DFT results

HSE03 predicts that the (110) surface of MgY3Ir2 in P4/mmm (9.8 Å film) has a workfunction of 3.43 eV.
r2SCAN gives the (101) face of triuranium silicide (U3Si) in I4/mcm (film thickness 4.8 Å) a workfunction of 3.59 eV.
r2SCAN predicts that the (001) surface of Sc3BiTe2 in Immm (6.2 Å film) has a workfunction of 3.09 eV.
optPBE-vdW predicts that the (110) face of Pt-Ni compound PtNi5 in P4/mmm (film thickness 5.5 Å) has a workfunction of 5.26 eV.
MVS gives the (111) face of V-Rh compound VRh3 in Pm-3m (film thickness 6.5 Å) a workfunction of 5.06 eV.
HSE06 predicts that the (010) Sc6Se5S surface in C2/m (film thickness 17.1 Å) has a workfunction of 2.84 eV.
SOGGA gives the (11-20) face of La-Rh-Ga compound LaRhGa in P63/mmc (film thickness 4.4 Å) a workfunction of 2.96 eV.
r2SCAN gives a (10-10)-oriented slab of yttrium palladium aluminum silicide Y3PdAl3Si2 (slab thickness of about 12 Å, surface indexed in the ordered cell) a workfunction of 2.86 eV.